[RPBE + transition-state theory with r2SCAN vibrations] HfAl3 (I4/mmm), vacant Hf site, D022 structure (remark: the same calculation in r2SCAN missed its lab check on diffusion in compounds): log10 of the basal-plane defect diffusion coefficient in cm²/s at 300 °C = -24.3
[binary-encounter-Bethe (BEB) theory on Hartree-Fock orbitals with an ωB97M-V threshold] gaseous AlH2(nPr), name: dihydrido(propyl)aluminium (remark: not checked against measurements): peak total electron-impact ionisation cross-section = 12.2 Å², energy of the electron-impact ionisation cross-section maximum = 68 eV
[HSE06-D3//r2SCAN+rVV10] BF3 adsorbed on a free monolayer of MoS2, coverage 0.72 per nm², intact (remark: not checked against measurements): E_slab+ads − E_slab − E_ads,free = -0.26 eV
[r2SCAN+rVV10] a-Si3N4 with 4.3 NH2/nm² and 4.3 NH/nm², bis(cyclopentadienyl)dimethylhafnium adsorbed on a full inhibitor layer of butanal (bound by butanal → C4H8O*; 0.9 per nm²), 1.16 nm² cell (remark: not checked against measurements; one patch of a glass that a learned potential made; the slab has a lower form): adsorption energy for molecular (undissociated) adsorption, negative if favourable = -0.89 eV
[DFT-LDA] polar orthorhombic (Pca21) ZrO2 with Sc on 6.25% of the cation sites and compensating vacancies on 1.56% of the O sites, (111) film at +3% biaxial strain, one quasi-random Zr30Sc2O63 cell, uniform polarization reversal with oxygen crossing the cation planes, through Pbcm (remark: the same calculation in r2SCAN+rVV10 missed its lab check; the polar phase is strongly distorted; real films switch at far lower fields): Ec (intrinsic, max. path slope, forward) = 17.2 MV/cm, homogeneous-switching coercive field from the path's steepest slope, backward = 17.6 MV/cm
[r2SCAN ΔSCF on r2SCAN+rVV10 geometries] fluorinated monoclinic HfO2(-111) surface (18.3 F/nm²), C atom (bonded to 3 H and N; one of 2 alike) of intact adsorbed SiMe3(NMe2), coverage 0.76 per nm² (remark: not checked against measurements; the surface is metastable, as it has a lower form; a bond of the surface opens): C 1s core-electron binding energy (CEBE) relative to that of C with 3 H and one N as bonded neighbours in the free Me3SiNMe2 molecule = 1.53 eV, initial-state contribution to the C 1s core-level shift relative to C bonded to 3 H and N in gas-phase SiMe3(NMe2) = 2.53 eV, final-state contribution to the C 1s core-level shift relative to C bonded to 3 H and N in gas-phase SiMe3(NMe2) = -1.00 eV
[optB88-vdW//rev-vdW-DF2] surface reaction BC(ads) → B(ads) + C(ads) on NiSi2(111) with Si termination (remark: the same calculation in rev-vdW-DF2 missed its lab check): ETS − EIS, with the adsorbed reactant as initial state = 2.18 eV
[r2SCAN-D4//PBE0-D3(BJ)] gas-phase reaction Sn(OiPr)4 + H2S → Sn(OiPr)3(SH) + iPrOH (remark: not checked against measurements): 298 K reaction enthalpy = -28.4 kJ mol⁻¹
[harmonic transition-state theory on optB88-vdW//rev-vdW-DF2] scission of surface-bound Mo(PF3)5 into surface-bound Mo(PF3)4 and PF3 on Mo(110) (remark: the same calculation in rev-vdW-DF2 missed its lab check on barriers; only an estimate, as no saddle converged; a reactant or product has no intact minimum): lg(k_rev/s⁻¹) at 300 °C, site-normalised, unit coverages = 2.5
[r2SCAN meta-GGA] diamond-structure Ge (Fd-3m) in which Bi replaces 1.56% of the atoms (N_Bi = 6.8×10²⁰ cm⁻³), periodic array of neutral dopants, at the undoped r2SCAN lattice, conduction band edge taken at L (remark: not checked against measurements): SOC-induced change in EF − E_CBM (undoped host, rigid-band approximation, same electron concentration) = 0.000 eV
[r2SCAN+rVV10] polar orthorhombic (Pca21) ZrO2 with Si on 6.25% of the cation sites, (111) film at +1% biaxial strain, one quasi-random Zr30Si2O64 cell, uniform polarization reversal with the polar and spacer layers swapping roles (remark: the polar phase is strongly distorted): cell volume per cation at the saddle point = 34.07 Å³, theoretical bandgap energy (at the transition state) = 4.38 eV
[r2SCAN meta-GGA] amorphous phase of In-Ga-Zn-O with 5:1:3 cation stoichiometry, O atom (bonded to 3 In and 1 Zn; 3.20 Å from the defect) at an O vacancy holding two H (charge 0; as two H on metals; the missing O was bonded to 3 In and 1 Zn; nearest metals In at 1.9 Å, In at 2.5 Å, In at 2.5 Å, Zn at 2.6 Å and In at 3.6 Å) (remark: not checked against measurements; a learned potential made the glass; with the core hole its sign may differ): initial-state chemical shift of the O 1s binding energy from its mean in the defect-free film = 0.38 eV, initial-state ΔBE(O 1s) vs. the same atom without the defect = -0.03 eV